DFT results

Within DFT (r2SCAN), VDyO4 (space group I41/amd, No. 141) is found to have a cV(298 K) of 0.400 J/(g K).
Within DFT (r2SCAN), TcRb2F6 (space group P-3m1, No. 164) is found to have a cV(298 K) of 0.507 J/(g K).
Within r²SCAN+rVV10, HfSr2S4 (space group Pbam, No. 55) is found to have a cV(298 K) of 0.336 J/(g K).
Within DFT (r2SCAN), MgRb4F6 (space group R-3c, No. 167) is found to have a cV(298 K) of 0.524 J/(g K).
Within r²SCAN+U, InFeF6 (space group P-31c, No. 163) is found to have a cV(298 K) of 0.587 J/(g K).
CaAl6S4O28H12 (space group R-3m, No. 166) was studied in r²SCAN+rVV10, where its cV(298 K) equals 0.874 J/(g K).
Within DFT (r2SCAN), matlockite-type CaHCl is found to have a cV(298 K) of 0.688 J/(g K).
ordered Ba0.5Ca0.5O (space group Pnma, No. 62) was studied in DFT (r2SCAN), where its cV(298 K) equals 0.420 J/(g K).
CrCu6O8 (space group Pm-3, No. 200) was studied in r²SCAN+U, where its cV(298 K) equals 0.517 J/(g K).
NbMnO4 (space group C2/m, No. 12) was studied in r²SCAN+U, where its cV(298 K) equals 0.530 J/(g K).
AlBa3As3 (space group Cmce, No. 64) was studied in r²SCAN+rVV10, where its cV(298 K) equals 0.252 J/(g K).
C7H5Br2O2Re (space group P21/m, No. 11) was studied in r²SCAN+rVV10, where its cV(298 K) equals 0.452 J/(g K).